Calculations on rhombohedral GaF3 with r2SCAN meta-GGA (remark: without LO-TO splitting) yield a highest-frequency Γ mode without LO–TO splitting of 663 cm-1.
Calculations on ordered CdSe0.25S0.75 (Pmn2_1, orthorhombic) with r2SCAN+rVV10 (remark: without LO-TO splitting) yield a highest-frequency Γ mode without LO–TO splitting of 295 cm-1.